DFT results

cubic chromium carbide (Cr23C6) (Fm-3m), Fe_Cr center (12-fold site), 1 in 23
functional: DFT (r2SCAN)
unit cell dimension a: 10.47 Å
mean dopant–neighbour distance over the 12 closest atoms: 2.471 Å
relative variation of the volume per atom: -0.380 %

hexagonal Zr3CN2 (P-6m2), O_C center, 1 in 6
functional: DFT (r2SCAN)
unit cell dimension a: 3.213 Å
length of lattice vector c: 16.56 Å
mean dopant–neighbour distance over the 6 closest atoms: 2.341 Å
relative variation of the volume per atom: -0.577 %

triclinic Al2NP (P1)
functional: hybrid DFT (HSE06)
unit cell dimension a: 3.455 Å
b lattice parameter: 5.957 Å
length of lattice vector c: 6.047 Å
volumetric mass density: 2.809 g cm⁻³
mean nearest-neighbour distance: 2.016 Å
average distance between each Al atom and its closest neighbour: 1.934 Å

monoclinic Ca-Mg-Rh compound CaMg8Rh4 (C2/m)
functional: DFT (r2SCAN)
unit cell dimension a: 10.79 Å
b lattice parameter: 9.114 Å
length of lattice vector c: 5.774 Å

rhombohedral Co-Ag-Cu compound CoAgCu5 (R3m)
functional: DFT (r2SCAN)
unit cell dimension a: 2.590 Å
length of lattice vector c: 44.60 Å
volumetric mass density: 9.316 g cm⁻³
mean nearest-neighbour distance: 2.536 Å
minimum interatomic distance: 2.521 Å

tetragonal germanium(IV) selenide (GeSe2) (I-42d), Zn_Ge center, 1 in 10
functional: DFT (r2SCAN)
unit cell dimension a: 5.785 Å
length of lattice vector c: 9.828 Å
mean dopant–neighbour distance over the 4 closest atoms: 2.438 Å
relative variation of the volume per atom: -2.829 %

tetragonal K2Li2SeTe (P4mm), Sb_Te center, 1 in 4
functional: DFT (r2SCAN)
unit cell dimension a: 4.647 Å
length of lattice vector c: 7.605 Å
mean dopant–neighbour distance over the 4 closest atoms: 2.872 Å
relative variation of the volume per atom: 0.624 %

BaFeAl3 (Pm-3m), Os substituting for Fe, 1 in 7
functional: DFT (r2SCAN)
unit cell dimension a: 4.707 Å
mean dopant–neighbour distance over the 6 closest atoms: 2.455 Å
relative variation of the volume per atom: 1.368 %

rhombohedral WSiC2 (R3m), Ge_C center (site 3 of 8), 3.12% Ge
functional: DFT (r2SCAN)
unit cell dimension a: 3.123 Å
length of lattice vector c: 66.61 Å
mean dopant–neighbour distance over the 4 closest atoms: 2.496 Å
relative variation of the volume per atom: 1.404 %

orthorhombic yttrium copper silicide (Y2Cu3Si) (Pmm2), In_Si center, 1 in 4
functional: DFT (r2SCAN)
unit cell dimension a: 3.663 Å
b lattice parameter: 4.190 Å
length of lattice vector c: 7.347 Å
mean dopant–neighbour distance over the 3 closest atoms: 2.547 Å
relative variation of the volume per atom: 2.283 %

trigonal SnPtS2Te2 (P3m1), Br_S center (site 1 of 2), 1 in 8
functional: r2SCAN+D3(BJ)
unit cell dimension a: 3.869 Å
length of lattice vector c: 11.96 Å
mean dopant–neighbour distance over the 3 closest atoms: 2.912 Å
relative variation of the volume per atom: 2.292 %

rhombohedral Sr-Ni-Cu-Ga compound SrNiCuGa (R3m)
functional: DFT (r2SCAN)
unit cell dimension a: 4.194 Å
length of lattice vector c: 15.75 Å

Cs2NbBr2I4 (C2/m)
functional: DFT (r2SCAN)
unit cell dimension a: 13.74 Å
b lattice parameter: 8.131 Å
length of lattice vector c: 6.775 Å
volumetric mass density: 4.535 g cm⁻³
mean nearest-neighbour distance: 2.947 Å
interaxial angle β in the conventional cell: 97.00 degrees

t-hafnium dioxide, W_Hf center, 25% W
functional: hybrid DFT (HSE06)
unit cell dimension a: 3.556 Å
length of lattice vector c: 5.091 Å
relative variation of the volume per atom: -2.942 %

orthorhombic palladium boride (Pd2B) (Pnnm), Ga_B center, 1 in 8
functional: DFT (r2SCAN)
unit cell dimension a: 4.654 Å
b lattice parameter: 5.319 Å
length of lattice vector c: 3.210 Å
mean dopant–neighbour distance over the 6 closest atoms: 2.385 Å
relative variation of the volume per atom: 4.406 %

Mn4FePtNi4, (110) film, about 9 Å thick (on the ordered crystal's own axes)
functional: DFT (PBEsol)
unit cell dimension a: 2.768 Å
b lattice parameter: 9.378 Å
mean nearest-neighbour distance: 2.441 Å
thickness between the outermost atoms: 8.406 Å